First-principles data

Formula; Symmetry; Method; Mean Bader charge (Cr) [e]; Mean Bader charge (Pd) [e]; Mean Bader charge (Zn) [e]
Cr₂Pd₉Zn; P4/mmm; DFT (r2SCAN); 1.03; -0.29; 0.57